crystal  case  theory  remark  Bader charge of the attacked As [e]  Bader charge of the leaving Se [e]
a-As2Se3  reaction As-Se + HF → As-F + H-Se of one molecule with one As-Se bond, at one 2.43 Å As–Se bond picked for a low product, with the attacked As bonded to 3 Se, and the leaving Se to 2 As at 88° to the bond, before the molecule arrives  r2SCAN+rVV10  a learned potential made the glass  0.54  -0.36